DFT results

crystal; system; theory; remark; Zn 1s binding energy shift in the initial-state approximation, relative to the Zn mean in the pristine film [eV]; Zn 1s binding energy shift in the initial-state approximation, relative to the same atom without the defect [eV]
a-InGaZnO4; "Zn atom (bonded to 3 O and 1 H; to 4 O without the defect; 1.73 Å from the defect) at interstitial H (charge -1; as H on metal; nearest metals Zn at 1.7 Å, Zn at 1.7 Å, Ga at 2.2 Å, In at 2.8 Å and In at 3.0 Å)"; DFT (r2SCAN); "not checked against measurements; a learned potential made the glass; usually not the lowest form at this charge; without the cell's charged background, about 0.2 eV higher per unit of positive charge; with the core hole its sign may differ"; -0.12; -0.06
amorphous indium gallium zinc oxide with an atomic ratio of In:Ga:Zn = 4:2:3; "Zn atom (bonded to 4 O; 3.22 Å from the defect) at an O vacancy holding one H (charge +1; as H on metal; the missing O was bonded to 3 In and 1 Zn; nearest metals In at 2.1 Å, In at 2.3 Å, Zn at 2.3 Å, In at 2.4 Å and Zn at 3.2 Å)"; DFT (r2SCAN); "not checked against measurements; a learned potential made the glass; without the cell's charged background, about 0.2 eV higher per unit of positive charge; with the core hole its sign may differ"; 0.29; 0.00